Calculated properties

| Formula | Symmetry | System | Functional | Remark | Result |
|---|---|---|---|---|---|
| MoNi6In | P4/mmm | - | r2SCAN | - | density 9.680 g/cm3; mean distance to the closest neighbouring atom 2.520 Å; a-axis length 3.638 Å; unit-cell edge length c 7.298 Å; average of the 12 shortest interatomic distances from the Mo site 2.526 Å |
| intermetallic ZrTaIr₆ | P4/mmm | - | PET-MAD-S 1.6 (machine-learned potential) | - | bulk modulus B 252 GPa |
| CaNi3ZnAl | P2/m | -0.5% uniaxial strain along [100] | PBEsol | without LO-TO splitting | highest Γ-point phonon frequency 374 cm^-1 |
| calcium silver silicide (Ca₂AgSi) | Fm3̄m | - | r2SCAN+SOC | - | mean atomic volume 23.7 Å3/atom |
| Cd3 Mg1 S2 Se1 Te1 | Amm2 | - | LDA | - | mean atomic volume 26.3 Å3/atom |
| Al4 N3 P1 | P4̄3m | - | r2SCANh | doubtful | calculated band gap Eg 0.71 eV |
| Cu1 Ge3 Ni1 O8 | Cm | under biaxial strain of -2.25% in the (100) plane, other dimensions fixed | HSE06 | - | lowest ω_opt(Γ) (< 0 if imaginary) 167.1 cm^-1 |
| magnesium acetylide (MgC₂) | P4₂/mnm | (001) biaxial strain, ε = +0.5% | LDA | without LO-TO splitting | highest Γ-point phonon frequency 1971 cm^-1 |